Simulation summary

* aminated monoclinic HfO$_{2}$(001) (bridging NH$_{2}$: 3.8 nm⁻², bridging OH: 3.8 nm⁻²), C atom (in C2H3O2; bonded to 3 H and C) of reacted acetic acid (split into C2H3O2 (on Hf) and H (on N)), at a coverage of 0.95/nm²: r2SCAN on r2SCAN+rVV10 geometries (remark: the surface is metastable, as it has a lower form; other products may be lower) C Bader charge (ground state) 0.01 e, Bader charge of C with the core hole (hole charge included) -1.12 e, gain in QTAIM electron population of the adsorbate due to the core hole (exaggerates the charge transfer) 0.13
* reactant adduct in the vapor-phase protolysis step Al(CH$_{3}$)$_{2}$Cl + H$_{2}$O$_{2}$ → Al(CH$_{3}$)$_{2}$(OOH) + HCl, spin-zero state: ωB97X-D3(BJ) r(Al–Cl) of the scissile bond 2.18 Å, MBO of the Al–Cl bond that breaks in the reaction 0.95, r(H–O) of the scissile bond 0.99 Å, MBO of the H–O bond that breaks in the reaction 0.91, r(Al–O) for the bond made in the reaction 2.02 Å, Mayer bond order for the aluminum–oxygen bond established in the course of the reaction 0.49
* otherwise H-passivated (110) surface of Si, band of the Si-H stretch of SiH bonded to three Si (2 modes per cell) at the reacting site before the step SiH2Cl2(g) → SiH2Cl* + Cl* (at two bonded surface atoms (bare Ge and bare Ge)), 1.3 nm² surface cell: r2SCAN+rVV10 harmonic freq. (intensity-weighted avg.) 2141 cm-1, anharmonicity-corrected wavenumber (Morse model) 2061 cm-1, harmonic wavenumber with deuterium substituted for hydrogen 1540 cm-1
* the reaction MoO2Br* → MoOBr* + O* on Mo(110): harmonic transition-state theory on r2SCAN+rVV10//rev-vdW-DF2 (remark: the same calculation in rev-vdW-DF2 missed its lab check on barriers; the saddle has no imaginary mode on a rigid slab; the saddle is mainly another motion than the bond's breaking) log10 k$_{fwd}$ (s⁻¹) at 200 °C 8.7, log10 k$_{fwd}$ (s⁻¹) at 300 °C 9.3, log10 k$_{fwd}$ (s⁻¹) at 400 °C 9.8, log10(k$_{rev}$/s⁻¹) at 300 °C, per site at unit coverages 4.0